According to r2SCAN meta-GGA, a (11-2)-oriented surface of monoclinic C5Nb6 in C2/m, No. 12 has a workfunction of 3.68 eV.
According to r2SCAN meta-GGA, a (31-1)-oriented surface of InPt in C2/m, No. 12 has a workfunction of 4.47 eV.
At the r2SCAN meta-GGA level, a (11-20)-oriented surface of Ho3Pt2 in R-3, No. 148 shows a workfunction of 3.01 eV.
At the r2SCAN meta-GGA level, a (01-12)-oriented surface of As3CoMn2 in R-3m, No. 166 shows a workfunction of 4.75 eV.
At the r2SCAN+rVV10 level, a (110)-oriented surface of BMgRh3 in Pm-3m, No. 221 shows a workfunction of 4.50 eV.
At the r2SCAN meta-GGA level, a (11-20)-oriented surface of AuMnS2 in P-6m2, No. 187 shows a workfunction of 5.35 eV.
According to r2SCAN meta-GGA, the (111) surface of FeNi12Ga2Sb in I4/mmm has a workfunction of 4.83 eV.
At the r2SCAN meta-GGA level, a (011)-oriented surface of AgHg3Pd4 in Cmmm, No. 65 shows a workfunction of 4.51 eV.
At the r2SCAN meta-GGA level, a (001)-oriented surface of LaNiSi2 in Cmcm, No. 63 (NM calculation) shows a workfunction of 3.73 eV.
According to r2SCAN meta-GGA, a (01-18)-oriented surface of NiTa in R-3m, No. 166 has a workfunction of 4.08 eV.
At the r2SCAN meta-GGA level, a (111)-oriented surface of GeSnY in Cmcm, No. 63 shows a workfunction of 3.88 eV.
At the r2SCAN meta-GGA level, a (010)-oriented surface of As4Co2Ge2Os in P21/c, No. 14 (NM calculation) shows a workfunction of 4.67 eV.